DFT results

Formula	Symmetry	Case	Functional	Remark	Result	experimental value
Ga$_2$SeS	-	neutral Ga-on-Se antisite defect (Ga$_{Se}$) in a sheet, 36-site supercell, all Δμ = 0 relative to the elemental phases	PET-OMat-S (machine-learned potential)	-	formation energy 3.0 eV	-
w-BN	P63mc	neutral N vacancy, 48-atom cell, N-rich	PET-OMat-S (machine-learned potential)	-	formation energy 5.3 eV	-
Hf$_2$TiVO$_8$	P1	-	r²SCAN+D3(BJ)	-	calculated widest gap near the Fermi level 1.889 eV; calculated gap between filled and empty levels 0.671 eV	-
HfSnS$_2$Se$_2$	Pm	isolated sheet, 2-layer-thick film	HSEsol	doubtful: the gap is so narrow that the bands may be crossed or inverted	calculated smallest direct gap 1.022 eV	-
Tl$_2$O	R$\bar{3}$m	-	r²SCAN+rVV10	-	electron effective mass 0.18 m_e	-
Pb$_6$S$_5$Se	P$\bar{3}$m1	(10$\bar{1}$0) slab, film thickness 11.1 Å	PBEsol	-	calculated smallest direct gap 0.808 eV	-
rocksalt HfN	Fm$\bar{3}$m	substitutional Sn impurity at the Hf site (Sn$_{Hf}$), x_Sn = 6.25%	PBE	-	density of states within about 0.4 eV of the Fermi level 0.290 states/eV per atom	-
PdTeSe	P3m1	(11-20) surface, 7.9 Å film	LDA	-	work function 4.8 eV	-
Pd$_3$Sb$_2$Se$_2$	C2/m	-	RPBE	-	volume 22 Å³/atom	-
W$_4$Mo$_2$Ir$_3$Ag$_3$	Pm	neutral missing Mo atom (V$_{Mo}$) (next to 4 Ag, 4 Ir, 1 Mo and 3 W), supercell of 24 atoms	r2SCAN	-	mean outward shift of the defect site's first shell of neighbours -0.019 Å; largest shift of a host atom 0.127 Å	-
Ti$_3$NbCN$_3$	R3m	neutral missing C atom (V$_{C}$), supercell of 32 atoms	r2SCAN	-	density of states within about 0.4 eV of the Fermi level 0.403 states/eV per atom	-
La2O3	C2/m	Cl substituting for O (4-fold site), under -2.4% of biaxial strain in the (10-10) plane, 1 in 24	r2SCAN	-	calculated widest gap near the Fermi level 3.867 eV; calculated gap between filled and empty levels 0.000 eV	undoped La2O3 (P-3m1): band gap = 6.0 eV (approximate)
ZnBi	Pbca	substitutional Pb impurity at the Bi site (Pb$_{Bi}$), x_Pb = 6.25%	LDA	-	lattice constant a 6.302 Å; lattice constant b 7.865 Å; lattice constant c 8.158 Å; mean distance from the doped site to its 5 nearest neighbours 2.790 Å; change in volume per atom -0.288 %	-
Mn$_3$In	P$\bar{6}$m2	-	PBEsol	doubtful	volume 14 Å³/atom	-
AgInI$_2$	I4/mcm	-	PBEsol	-	elastic Debye temperature 125.8 K	-
Sn3S4Se2	Cm	-	PET-OMat-S+D3(BJ) (machine-learned potential)	without LO-TO splitting	highest zone-center phonon 318 cm-1	-
HfZrN$_2$	P$\bar{6}$m2	neutral missing Zr atom (V$_{Zr}$), 36-site supercell, all Δμ = 0 relative to the elemental phases	PET-MAD-S 1.6 (machine-learned potential)	-	formation energy 3.9 eV	-
Sb$_2$Te$_3$	Immm	substitutional Bi impurity at the Te site (Bi$_{Te}$) (site 2 of 4), x_Bi = 8.33%	PBE	-	density of states within about 0.4 eV of the Fermi level 0.608 states/eV per atom	-
HfRh3	Pm-3m	(111) surface, 11.2 Å film	r²SCAN+D3(BJ)	-	work function 4.5 eV	-
Sn$_2$Ge$_2$C	Cm	substitutional In impurity at the Sn site (In$_{Sn}$) (site 2 of 4), x_In = 12.5%	r2SCAN	-	lattice constant a 12.99 Å; lattice constant b 3.848 Å; lattice constant c 9.887 Å; mean distance from the doped site to its 2 nearest neighbours 2.301 Å; change in volume per atom -0.584 %	-
GeSi$_3$	Pm	substitutional P impurity at the Si site (P$_{Si}$) (site 2 of 9), 1/18 substitution	LDA	-	calculated gap between filled and empty levels 0.000 eV	-
MoRe$_3$S$_4$Te$_4$	R3m	neutral missing S atom (V$_{S}$) (next to 1 Mo and 2 Re), supercell of 24 atoms	PW91	-	density of states within about 0.4 eV of the Fermi level 0.364 states/eV per atom	-
CdZnSeTe	R3m	(11$\bar{2}$0) slab, film thickness 6.6 Å	PBE+D3	-	electron affinity 3.8 eV	-
AgAu$_7$	Fm$\bar{3}$m	neutral missing Au atom (V$_{Au}$) (next to 2 Ag and 10 Au), Ag-rich environment, 32 atoms per supercell	PBE	-	formation energy 0.5 eV	-
InAl$_5$N$_6$	P31m	substitutional Sn impurity at the Al site (Sn$_{Al}$) (site 1 of 2), 1/15 substitution	PBE+D3(BJ)	doubtful: it includes the strain energy of another functional's geometry	substitution energy 5.0 eV	-
ZnTe	F-43m	(110) surface, 10.9 Å film	PET-MAD-S 1.6+D3(BJ) (machine-learned potential)	-	surface energy 0.5 J/m2	surface energy = 0.56 J/m² ((110) face, fracture energy, fracture experiments)
Si$_2$CO$_2$	I$\bar{4}$m2	isolated sheet, 2-layer-thick film	revPBE+D3(BJ)	-	cleavage energy 0.5 J/m2	-
As$_2$Se$_3$	-	isolated sheet	PET-OMAD-S (machine-learned potential)	-	formation energy -0.1 eV/atom	-
Pt$_2$Se$_3$Te	P3m1	isolated sheet, 1L	LDA	doubtful	ionization potential 5.2 eV	-
Bi$_2$O$_2$S	I4/mmm	(100) slab, film thickness 3.8 Å	SCAN	-	calculated band gap 1.8 eV	-
WMo3Se2Te6	P3m1	neutral Te-on-Se antisite (site 1 of 2), 36-atom cell	rev-vdW-DF2	-	mean outward shift of the defect site's first shell of neighbours 0.085 Å; largest shift of a host atom 0.087 Å	-
In$_4$TeS$_3$	Pm	-	HSE06@PBE	-	calculated band gap 1.6 eV	-